{"compound": "orthorhombic GaPt2Sc2", "space_group": "Immm, No. 71", "system": "(100) surface plane, 4.2 Å film", "method": "DFT (PBEsol)", "calculated band gap [eV]": 0.00}
{"compound": "tetragonal Ir2TiCaGe", "space_group": "I-4m2, No. 119", "method": "DFT (PBEsol)", "elastic constant C33 [GPa]": 245.0, "elastic constant C44 [GPa]": 32.09, "Poisson's ratio (Hill average)": 0.389, "longitudinal speed of sound in a polycrystal [km/s]": 4.355, "transverse speed of sound in a polycrystal [km/s]": 1.854, "elastic Debye temperature [K]": 237.3}
{"compound": "rhombohedral YK3Cl6", "space_group": "R-3, No. 148", "system": "substitutional I impurity at the Cl site, 1 in 18", "method": "hybrid DFT (HSE06)", "calculated widest gap near the Fermi level [eV]": 5.622, "calculated gap between filled and empty levels [eV]": 5.622}
{"compound": "tetragonal Al5NiRu4", "space_group": "P4/mmm, No. 123", "system": "(101) surface plane, 11.7 Å film", "method": "DFT (PBEsol)", "density of states within about 0.2 eV of the Fermi level [states/eV per atom]": 0.750}
{"compound": "orthorhombic InMgCa", "space_group": "Pnma, No. 62", "system": "(001) surface plane, 8.7 Å film", "method": "DFT (PBEsol)", "work function [eV]": 3.20}
{"compound": "YRh2Sn", "space_group": "I4/mmm", "system": "(100) surface, 6.7 Å film", "method": "DFT (PBEsol)", "remark": "doubtful", "density of states within about 0.2 eV of the Fermi level [states/eV per atom]": 0.632}
{"compound": "tetragonal AlGa3Ba", "space_group": "I4mm, No. 107", "system": "(100) surface plane, 11.4 Å film", "method": "DFT (r2SCAN)", "remark": "doubtful", "density of states within about 0.2 eV of the Fermi level [states/eV per atom]": 0.457}
{"compound": "tetragonal SnZrMg", "space_group": "P4/nmm, No. 129", "method": "DFT (r2SCAN)", "formation energy [eV/atom]": -0.37}
{"compound": "rhombohedral Ti5Hf2N7", "space_group": "R-3m, No. 166", "system": "substitutional Pb impurity at the Ti site (site 3 of 3), 6.67% Pb", "method": "r2SCAN+SOC", "density of states within about 0.4 eV of the Fermi level [states/eV per atom]": 0.375}
{"compound": "orthorhombic Sn4IrLi", "space_group": "Fmmm, No. 69", "system": "substitutional Ag impurity at the Li site, 1 in 4", "method": "SOGGA", "density of states within about 0.4 eV of the Fermi level [states/eV per atom]": 0.264}
{"compound": "orthorhombic Ga6PtNi3La", "space_group": "Amm2, No. 38", "method": "DFT (PBEsol)", "formation energy [eV/atom]": -0.59}
{"compound": "tetragonal AlPdPt6", "space_group": "P4/mmm, No. 123", "system": "neutral Al vacancy defect, 32-atom cell", "method": "DFT (r2SCAN)", "mean outward shift of the defect site's first shell of neighbours [Å]": -0.026, "largest shift of a host atom [Å]": 0.045}
{"compound": "hexagonal CdTe", "system": "substitutional Ge impurity at the Te site, 25% Ge", "method": "hybrid DFT (HSE06)", "calculated gap between filled and empty levels [eV]": 0.000}
{"compound": "hexagonal MoW3C4", "space_group": "P-6m2, No. 187", "method": "optPBE-vdW", "density of states within about 0.4 eV of the Fermi level [states/eV per atom]": 0.184}
{"compound": "tetragonal GaPt3", "space_group": "I4/mcm, No. 140", "system": "(101) surface plane, 6.7 Å film", "method": "r2SCAN+SOC", "remark": "doubtful: it includes the strain energy of another functional's geometry", "surface energy [J/m2]": 1.62}
{"compound": "orthorhombic BiSc5Te4", "space_group": "Immm, No. 71", "system": "neutral interstitial N atom, 30-atom cell", "method": "optB86b-vdW", "density of states within about 0.4 eV of the Fermi level [states/eV per atom]": 0.644}
{"compound": "tetragonal InCuPd6", "space_group": "P4/mmm, No. 123", "system": "substitutional Pt impurity at the Pd site (next to 2 Cu, 2 In and 8 Pd), 1 in 24", "method": "r2SCAN+rVV10", "substitution energy [eV]": -0.02}
{"compound": "monoclinic GeSi2", "space_group": "P2/m, No. 10", "method": "GFN1-xTB (tight binding)", "calculated widest gap near the Fermi level [eV]": 0.311, "calculated gap between filled and empty levels [eV]": 0.311}
{"compound": "monoclinic CoTe2", "space_group": "C2/m, No. 12", "system": "(100) surface plane, 9.6 Å film", "method": "DFT (r2SCAN)", "surface energy [J/m2]": 0.49}
{"compound": "rhombohedral Zr2Al4C5", "space_group": "R-3m, No. 166", "system": "substitutional As impurity at the Al site (site 2 of 2), 1 in 12", "method": "hybrid DFT (HSE06)", "density of states within about 0.4 eV of the Fermi level [states/eV per atom]": 0.066}
{"compound": "Pd8Sn", "space_group": "I4/mmm", "method": "PBEsol+DMFT", "largest lasting moment of a d shell in the paramagnet [μB]": 0.065, "largest instantaneous moment of a d shell [μB]": 0.680, "mass enhancement of the quasiparticles": 1.127}
{"compound": "monoclinic ZrHf2S4Se2", "space_group": "C2, No. 5", "system": "2D slab, 2 layers", "method": "HSE06+D3", "mean distance to the nearest neighbour [Å]": 2.562, "height between the outermost atoms [Å]": 9.430, "mean spacing of the layers [Å]": 6.220}
{"compound": "β-SrHN", "method": "hybrid DFT (HSE06)", "remark": "doubtful: it relaxed to a cell whose proportions differ from the given one's by over 8%", "calculated smallest direct gap [eV]": 2.687}
{"compound": "Ba2CaS3", "space_group": "Immm", "system": "(001) surface, 13.0 Å film", "method": "hybrid DFT (HSE06)", "ionization potential [eV]": 4.17}
{"compound": "NaZn2AlSeS3", "space_group": "Cm", "method": "SCAN+rVV10", "volume [Å³/atom]": 21.5}
{"compound": "monoclinic Zr6HfN7", "space_group": "C2/m, No. 12", "system": "neutral N vacancy defect (site 3 of 4), 28-atom cell, from the pure elements", "method": "r2SCAN+D3(BJ)", "formation energy [eV]": 3.71}
{"compound": "rhombohedral PdCo3La8", "space_group": "R-3m, No. 166", "method": "SOGGA", "density of states within about 0.4 eV of the Fermi level [states/eV per atom]": 1.005, "energy of mixing from La2Pd and La2Co in the R-3m structure [meV/atom]": -6.231}
{"compound": "trigonal SnHf2Se6", "space_group": "P-31m, No. 162", "system": "2D slab, 4 layers", "method": "HSE12", "electron affinity [eV]": 5.53}
{"compound": "Hf4InGeN2", "space_group": "P-6m2", "system": "neutral In vacancy, 32-atom cell", "method": "DFT (r2SCAN)", "mean outward shift of the defect site's first shell of neighbours [Å]": -0.016, "largest shift of a host atom [Å]": 0.086}
{"compound": "trigonal BiHgAs", "space_group": "P3m1, No. 156", "system": "(11-20) surface plane, 6.1 Å film", "method": "PET-OMat-S (machine-learned potential)", "surface energy [J/m2]": 0.24}
{"compound": "Ti8AlSb2", "space_group": "C2/m", "method": "PET-MAD-S 1.6 (machine-learned potential)", "formation energy [eV/atom]": -0.36}
{"compound": "cubic TcCa2LiH6", "space_group": "Fm-3m, No. 225", "system": "substitutional Fe impurity at the Tc site, 1 in 4", "method": "AM05", "net spin moment of the cell [μB]": 1.001, "largest spin moment on one atom [μB]": 0.724}